Simulation summary

orthorhombic perovskite barium titanium oxide, under +1.5% shear between [010] and [100] by HSE => computed bandgap 3.88 eV; vs lab value: unstrained BaTiO3 (phase not stated): band gap 3.41 eV (polycrystal, thermal gap extrapolated to 0 K from high-temperature redox enthalpies, high-temperature equilibrium conductivity)
CuMnO2 (space group R-3m) by GGA-PBEsol => computed bandgap 0.00 eV
C9H9ClO3 (space group P2_1, No. 4), at 1 GPa by MS0 => computed bandgap 3.38 eV
MgZnNa4Si2Se8 (space group Amm2) by HSE12s => computed bandgap 2.23 eV
Ca2PtAu (space group Amm2, No. 38) by HSE => computed bandgap 0.00 eV
TaMn2Ga (space group P4/mmm, No. 123), biaxially strained by +3.6% in the (001) plane, cell otherwise fixed by PBEsol+SOC => computed bandgap 0.00 eV
YRu3AlAs (space group P-6m2) by GGA-PBEsol => computed bandgap 0.00 eV
MgHg2Be2Te5 (space group R3m, No. 160), at 3 GPa by HSE => computed bandgap 1.50 eV
RbAg3S2 (space group C2/m, No. 12) by GGA-PBEsol => computed bandgap 0.22 eV
Hf2Sn3Se10 (space group C2/m, No. 12), biaxially strained by +1.5% in the (001) plane, cell otherwise fixed by HSE06+D3(BJ) => computed bandgap 0.51 eV
InGeP (space group Cm, No. 8) by optB86b-vdW => computed bandgap 0.00 eV
La4Au3Ag (space group Pmm2, No. 25) by HSE => computed bandgap 0.00 eV
B1 thallous chloride, +2% biaxial strain parallel to (110) by QSGW => computed bandgap 4.16 eV; vs lab value: unstrained TlCl (CsCl structure, Pm-3m): band gap 3.25 eV (4.2 K, indirect, X6+ to R6-)
bismuth iron oxide (space group P4mm, No. 99) by r2SCAN+rVV10 => computed bandgap 1.63 eV
MgHgPb2As4 (space group I-4, No. 82), +1% biaxial strain parallel to (001) by HSE => computed bandgap 0.00 eV
alpha-tungsten(VI) chloride, at 6 GPa by HSE06+D3 => computed bandgap 2.21 eV